## TiTa<sub>2</sub>NiSi<sub>4</sub> [Pmm2, No. 25]
DFT (PBEsol) results
Θ<sub>D</sub> (elastic): 352.8 K

## LuSe<sub>2</sub> [C2/m, No. 12]
DFT (PBEsol) results
Θ<sub>D</sub> (elastic): 195.0 K

## YTiPd6 [Pmm2]
DFT (PBEsol) results
Θ<sub>D</sub> (elastic): 312.1 K

## Cs<sub>3</sub>NbO<sub>4</sub> [I-42m, No. 121]
r2SCAN meta-GGA results
Θ<sub>D</sub> (elastic): 132.2 K

## LaZn4Ga2 [Cmmm], at 5 GPa
DFT (PBEsol) results
Θ<sub>D</sub> (elastic): 332.8 K

## AgZnInSe3 [Cm]
r2SCAN meta-GGA results
Θ<sub>D</sub> (elastic): 200.2 K

## ZnTe [Pnma]
rev-vdW-DF2 results
Θ<sub>D</sub> (elastic): 163.2 K
observed: ZnTe (F-43m): Debye temperature = 223.2 K (0 K value from elastic constants)

## Y<sub>2</sub>C [R-3m, No. 166]
HSE06 hybrid DFT results
Θ<sub>D</sub> (elastic): 331.0 K